orthorhombic magnesium metasilicate perovskite, W_Mg, substituted fraction x = 1/8 by HSE06 hybrid DFT (remark: doubtful: two programs disagree under PBEsol) => maximum spin magnetic moment on a single atom 1.102 μB